Calculated properties

hybrid DFT (HSE06) predicts that rhombohedral Y<sub>2</sub>Cu<sub>2</sub>Se (R-3m, No. 166) has a ΔE<sub>f</sub> of -0.90 eV atom⁻¹. r²SCAN+rVV10 gives trigonal Sr<sub>2</sub>CdBr<sub>6</sub> (P-3, No. 147) a ΔE<sub>f</sub> of -1.93 eV atom⁻¹.